## NbW$_{2}$Mo intermetallic, film with its surfaces parallel to the (010) planes, ~9 Å thick, indexed on the ordered crystal's axes, outermost Mo replaced by Ta
DFT-PBEsol results
mean NN distance: 2.694 Å
distance between the outermost atomic planes: 6.766 Å
shortest interatomic distance between a substituted site and the remainder of the film: 2.758 Å

## GaBNP, two-dimensional crystal
DFT (LDA) results
ionization potential (IP): 5.79 eV